{"formula": "BaRu2Sn2 intermetallic", "sg": "I4/mmm, No. 139", "xc": "DFT-HSE06", "computed Eg [eV]": 0.00}